N-vacancy center plus extra S in the near-interface region of the Si3N4/Si(001) structure, 0.1 Å into the Si from interface 1 by HSE06 hybrid DFT (remark: one site in one model; one charge is only metastable; this method missed its lab check) -> defect level (+1/0) above EV of silicon 1.26 eV, defect level (0/-1) above EV of silicon 1.33 eV
Si dangling bond (backed by three Si) near the interface of SiO2 on Si(001) under 1.5% biaxial compression, 0.9 Å into the Si from interface 2 by HISS (remark: one site in one model; one charge is only metastable; the same calculation in HSE06 failed its lab check) -> defect level (+1/0) above EV of silicon -0.13 eV
near-interface V_O in a Hf0.5Zr0.5O2/SiO2/Si(001) heterostructure, 0.1 Å into the amorphous Hf0.5Zr0.5O2 from interface 3, the second interface of SiO2 with Hf0.5Zr0.5O2, at a site bonded to 1 Si + 1 Zr by HSE06 hybrid DFT (remark: one site in one model; one charge is only metastable; this method missed its lab check) -> defect level (+1/0) above EV of silicon -1.00 eV, distance of the (+1/0) trap level below EC of Si 2.12 eV, thermodynamic transition level ε(+1/0) relative to the valence band maximum of amorphous Hf0.5Zr0.5O2 2.29 eV, thermodynamic transition level (+1/0), energy below the conduction band minimum of amorphous Hf0.5Zr0.5O2 3.02 eV, thermodynamic transition level ε(+1/0) relative to the valence band maximum of amorphous SiO2 2.86 eV, thermodynamic transition level (+1/0), energy below the conduction band minimum of amorphous SiO2 4.61 eV
near-interface V_O in a HfO2/SiO2/Si(110) heterostructure, 3.5 Å into the amorphous HfO2 from interface 2, the first interface of SiO2 with HfO2, at a site bonded to 3 Hf by r2SCAN meta-GGA (remark: one site in one model; one charge is only metastable; the glass itself may hold the carrier; the defect moves or rebonds away from this site; a nearby site is lower; a lower state of another sort isn't counted; the same calculation in HSE06 missed its lab check) -> defect level (+1/0) above EV of silicon 1.75 eV
Si dangling bond back-bonded to two N and one O near the Si4O5N2/Si(001) interface, 1.9 Å into the amorphous Si4O5N2 from interface 1 by r2SCAN meta-GGA (remark: one site in one model; one charge is only metastable; the same calculation in HSE06 missed its lab check) -> defect level (0/-1) above EV of silicon 1.36 eV
O-vacancy center plus extra F in the near-interface region of the Al2O3/Si(001) structure, 0.2 Å into the amorphous Al2O3 from interface 1, the upper (001) face of Si against Al2O3 by HISS (remark: one site in one model; a metastable level in HSE06; the same calculation in HSE06 missed its lab check) -> defect level (+1/0) above EV of silicon 1.22 eV, defect level (0/-1) above EV of silicon 0.72 eV
O-vacancy center plus extra H in the near-interface region of the HfO2/Si(001) structure, 0.3 Å into the amorphous HfO2 from interface 1, the upper (001) face of Si against HfO2 by HSE06 hybrid DFT (remark: one site in one model; a metastable level; this method missed its lab check) -> defect level (0/-1) above EV of silicon 0.62 eV